Simulation summary

| compound | symmetry | case | method | remark | result |
|---|---|---|---|---|---|
| AlGa3BAs5 | No. 8 | - | sX-LDA | - | calculated smallest direct gap 1.326 eV |
| ZnGaInO4(11-20) surface | No. 160 | 6.6-Å-thick slab | GGA-PBEsol | - | surface energy 1.09 J/m2 |
| Au7Pd | No. 225 | Ni atom occupying a Pd lattice site, on 1 of 4 sublattice sites | r²SCAN | - | substitution energy 0.94 eV |
| MnSbTe(001) surface | No. 14 | 8.9-Å-thick slab | WC | doubtful | work function 4.63 eV |
| h-W2N3 | - | O atom occupying a N lattice site (3-fold site), on 1 of 24 sublattice sites | DFT-LDA | - | density of states within about 0.4 eV of the Fermi level 0.390 states/eV per atom |
| ZrNi12 | I4/mmm | neutral Zr-on-Ni antisite (10-fold site), 26-atom cell, Zr-rich | r²SCAN | - | defect formation energy 0.56 eV |
| Al4Zr2C5 | R-3m | Pt substituting for Al (site 2 of 2), 25% Pt | r²SCAN | - | density of states within about 0.4 eV of the Fermi level 0.150 states/eV per atom |
| GaCo2Fe | No. 225 | Sc atom occupying a Fe lattice site, on 1 of 8 sublattice sites | PBEsol+DMFT | - | largest lasting moment of a d shell in the paramagnet 2.582 μB; largest instantaneous moment of a d shell 2.788 μB |